First-principles data

* fragmentation of a free RhI molecule into Rh⁺ + I⁻ by inelastic electron scattering: B2GP-PLYP-D3(BJ)//ωB97X-D3(BJ) (remark: not checked against measurements; an atom's spin-orbit lowering may be too small) Eth (thermochemical, 0 K) 7.13 eV
* the gas-phase dissociative electron attachment e⁻ + ZnEt(OEt) → Zn(OEt) + C2H5⁻: ωB97M-V//ωB97X-D3(BJ) (remark: not checked against measurements) Eth (thermochemical, 0 K) 3.22 eV
* the gas-phase dissociative ionization e⁻ + SeMe(vinyl) → Se(vinyl)⁺ (rearranged) + CH3 + 2 e⁻: B2GP-PLYP-D3(BJ)//ωB97X-D3(BJ) (remark: not checked against measurements; a ground state's spin is unsure) Eth (thermochemical, 0 K) 10.99 eV
* PH3⁺ + Fe(CO)4 + 2e⁻ fragmentation channel of gas-phase Fe(CO)4(PH3) under electron impact: B2GP-PLYP-D3(BJ)//ωB97X-D3(BJ) (remark: not checked against measurements; the double hybrid and the other functionals disagree; a ground state's spin is unsure; spin-contaminated) Eth (thermochemical, 0 K) 12.91 eV
* gas-phase dissociative electron attachment e⁻ + AlMe2(OH) → AlMe(OH)⁻ + CH3: ωB97M-V//ωB97X-D3(BJ) (remark: not checked against measurements) Eth (thermochemical, 0 K) 2.52 eV
* gas-phase dissociative ionization e⁻ + GeCl4(PMe3) → GeCl3(PMe3) + Cl⁺ + 2 e⁻: r2SCAN-D4//ωB97X-D3(BJ) (remark: not checked against measurements) Eth (thermochemical, 0 K) 16.15 eV
* the gas-phase dissociative ionization e⁻ + AlCl(NEtMe) → AlCl + NEtMe⁺ (rearranged) + 2 e⁻: r2SCAN-D4//ωB97X-D3(BJ) (remark: not checked against measurements) Eth (thermochemical, 0 K) 7.37 eV
* gas-phase ion-pair formation e⁻ + AlMe(OEt) → Al(OEt)⁺ + CH3⁻ + e⁻: CCSD(T)//ωB97X-D3(BJ) (remark: not checked against measurements) Eth (thermochemical, 0 K) 9.93 eV
* gas-phase dissociative electron attachment e⁻ + GeMe3(dmae) → GeMe2(dmae) + CH3⁻, dmae: 2-dimethylaminoethoxo: r2SCAN-D4//ωB97X-D3(BJ) (remark: not checked against measurements) Eth (thermochemical, 0 K) 3.13 eV
* the gas-phase dissociative ionization e⁻ + SnCl2(OMe2) → SnCl2 + Me2O⁺ + 2 e⁻: B2GP-PLYP-D3(BJ)//ωB97X-D3(BJ) (remark: not checked against measurements) Eth (thermochemical, 0 K) 10.60 eV
* the gas-phase dissociative ionization e⁻ + WF4(OH) → WF3(OH) + F⁺ + 2 e⁻: PBE0-D3(BJ)//ωB97X-D3(BJ) (remark: not checked against measurements) Eth (thermochemical, 0 K) 22.31 eV
* the gas-phase dissociative electron attachment e⁻ + LaCl2(SMe) → LaCl(SMe) + Cl⁻: CCSD(T)//ωB97X-D3(BJ) (remark: not checked against measurements) Eth (thermochemical, 0 K) 1.79 eV